HSE06 run on NaLi2BiI6 [R3] finished: calculated smallest direct gap = 3.509 eV
DD-r²SCANH run on tetragonal Rb2TaSBr5 [I4mm], keeping the Cs2TaSBr5 lattice finished: calculated smallest direct gap = 4.268 eV
HSE06 run on orthorhombic CsKPdCl4 [Pmmm], (001) biaxial strain, ε∥ = +3%, ε⊥ = 0 finished: calculated smallest direct gap = 3.291 eV
PBEsol run on chalcopyrite CuBSe2 [I-42d], -1.5% uniaxial strain along [001] finished: calculated smallest direct gap = 1.249 eV
M06-SX run on SC16 gallium monoarsenide [Pa-3] finished: calculated smallest direct gap = 0.173 eV; vs measured: GaAs (zincblende, F-43m): band gap 1.4 eV
r²SCAN+D3(BJ)-ATM run on zinc-blende beryllium monosulfide [F-43m], biaxially strained by +1% in the (110) plane finished: calculated smallest direct gap = 6.070 eV
GW (G₀W₀@PBEsol) run on ScCu3Ga2O6 [P-3m1] finished: calculated smallest direct gap = 2.979 eV
PBEsol run on tetragonal RbLiMgSe2 [I-4m2] finished: calculated smallest direct gap = 2.632 eV
PBEsol run on trigonal MgCd2ZnS4 [P3m1] finished: calculated smallest direct gap = 1.463 eV
HSE06 run on AgZn2GaSe4 [I-42m] finished: calculated smallest direct gap = 1.835 eV
DD-r²SCANH run on rhombohedral LiYTeSe [R3m] finished: calculated smallest direct gap = 3.393 eV
r²SCAN+SOC run on tetragonal CsRbCa2As2 [P4mm] finished: calculated smallest direct gap = 1.978 eV
HSE06 run on Mg3Cd5S5Te3 [P3m1] finished: calculated smallest direct gap = 0.964 eV
B1WC run on Sr2PtO4 [Cmmm] finished: calculated smallest direct gap = 2.683 eV
HSE06 run on hexagonal BeCd2STe2 [P6_3mc], keeping the BeZn2STe2 lattice finished: calculated smallest direct gap = 1.444 eV
r²SCAN+D3(BJ) run on berndtite (stannic sulfide) [P-3m1], [1-100], [0001] shear strain component = +1.5% finished: calculated smallest direct gap = 2.231 eV; vs measured: unstrained SnS2 (CdI2 type (C6), P-3m1): smallest direct gap 2.88 eV (direct transition, optical absorption)